orthorhombic Ca₄GaN (space group Cmcm) by r2SCAN+rVV10 -> bulk modulus 30.7 GPa
NiVO4 (space group C2/m) by r2SCAN+U -> bulk modulus 117 GPa
rhombohedral CaNbO₃ (space group R3̄c) by r2SCAN -> bulk modulus 180 GPa
triclinic C₄₀H₂₄F₄N₂O₈Ru₂ (space group P1̄) by r2SCAN+rVV10 -> bulk modulus 9.2 GPa
cubic Sr₁₂InGa₆ (space group Im3̄) by r2SCAN -> bulk modulus 18.3 GPa
hexagonal BaSrNi₂O₆ (space group P6̄m2) by r2SCAN+U -> bulk modulus 101 GPa
V3Ni2N (space group P4132) by r2SCAN -> bulk modulus 241 GPa
orthorhombic Tm₂YbS₄ (space group Pnma) by r2SCAN -> bulk modulus 73.5 GPa
orthorhombic LaHf₂F₁₁ (space group Ibam) by r2SCAN -> bulk modulus 83.8 GPa
hexagonal V₄InC₂S (space group P6̄m2) by r2SCAN -> bulk modulus 177 GPa
monoclinic Nd₅Cu₅O₁₃ (space group P2/m) by r2SCAN -> bulk modulus 161 GPa
monoclinic Ho(OH)₂Cl (space group P2₁/m) by r2SCAN+rVV10 -> bulk modulus 53.5 GPa
ZnHfF6 (space group Fm-3m) by r2SCAN -> bulk modulus 91.9 GPa
orthorhombic MgThN₂ (space group Pnma) by r2SCAN -> bulk modulus 156 GPa
tetragonal Sr₂S (space group P4/nmm) by r2SCAN+rVV10 -> bulk modulus 27.8 GPa
cubic ZrV₄Mo (space group F4̄3m) by r2SCAN -> bulk modulus 183 GPa